At the PET-OMAD-S (machine-learned potential) level, Pd2Si in Fm-3m shows a bulk modulus of 174 GPa. In the lab, Sr (Fm-3m) shows a density of 2.6 g/cm³ (α, fcc, 293 K) and a = 6.05 Å (fcc, 298 K). At the DFT-PBEsol level, Sr in Fm-3m shows a density of 2.807 g/cm³, a mean distance to the nearest neighbour of 4.185 Å, a lattice constant a of 5.918 Å and a mean distance from the Sr site to its 12 nearest neighbours of 4.185 Å.